DFT results

triclinic C12H11ClN4O (space group P-1) / r2SCAN+rVV10 / mean Bader atomic volume of carbon 9.1 Å^3 / mean Bader atomic volume of hydrogen 5.8 Å^3 / mean Bader atomic volume of oxygen 17.2 Å^3 / mean Bader atomic volume of nitrogen 15.3 Å^3 / mean Bader atomic volume of chlorine 28.2 Å^3
orthorhombic C9H20N2O4 (space group Cmc21) / r2SCAN+rVV10 / mean Bader atomic volume of carbon 8.1 Å^3 / mean Bader atomic volume of hydrogen 5.8 Å^3 / mean Bader atomic volume of oxygen 16.3 Å^3 / mean Bader atomic volume of nitrogen 7.8 Å^3
orthorhombic Ca2PN3 (space group Cmce) / r²SCAN / mean Bader atomic volume of calcium 11.9 Å^3 / mean Bader atomic volume of phosphorus 3.6 Å^3 / mean Bader atomic volume of nitrogen 15.9 Å^3
cubic SnGeF6 (space group Fm-3m) / r²SCAN / mean Bader atomic volume of tin 20.4 Å^3 / mean Bader atomic volume of germanium 5.5 Å^3 / mean Bader atomic volume of fluorine 16.3 Å^3
orthorhombic YRh2Zn10 (space group Fmmm) / r²SCAN / mean Bader atomic volume of yttrium 15.8 Å^3 / mean Bader atomic volume of rhodium 17.9 Å^3 / mean Bader atomic volume of zinc 14.9 Å^3
monoclinic SrAgIn11 (space group C2/m) / r²SCAN / mean Bader atomic volume of strontium 23.4 Å^3 / mean Bader atomic volume of silver 21.9 Å^3 / mean Bader atomic volume of indium 27.6 Å^3
Ba2RhZn6 (space group P-3m1) / r²SCAN / mean Bader atomic volume of barium 27.8 Å^3 / mean Bader atomic volume of rhodium 24.3 Å^3 / mean Bader atomic volume of zinc 21.7 Å^3
Ag2SbSe3 (space group Cmc21) / r2SCAN+rVV10 / mean Bader atomic volume of silver 23.5 Å^3 / mean Bader atomic volume of antimony 28.8 Å^3 / mean Bader atomic volume of selenium 31.2 Å^3
triclinic C10H8Cl2CuN2 (space group P-1) / r2SCAN+rVV10 / mean Bader atomic volume of nitrogen 12.7 Å^3 / mean Bader atomic volume of hydrogen 5.9 Å^3 / mean Bader atomic volume of copper 11.2 Å^3 / mean Bader atomic volume of carbon 10.0 Å^3 / mean Bader atomic volume of chlorine 30.6 Å^3
C16H15N3O (space group P-1) / r2SCAN+rVV10 / mean Bader atomic volume of carbon 10.4 Å^3 / mean Bader atomic volume of hydrogen 5.7 Å^3 / mean Bader atomic volume of oxygen 17.9 Å^3 / mean Bader atomic volume of nitrogen 15.6 Å^3
orthorhombic Hf2TiBi2 (space group Cmc21) / r²SCAN / mean Bader atomic volume of hafnium 18.8 Å^3 / mean Bader atomic volume of titanium 14.5 Å^3 / mean Bader atomic volume of bismuth 30.6 Å^3
PmO(OH) (space group P21/m) / r²SCAN / mean Bader atomic volume of promethium 16.1 Å^3 / mean Bader atomic volume of oxygen 15.1 Å^3 / mean Bader atomic volume of hydrogen 2.8 Å^3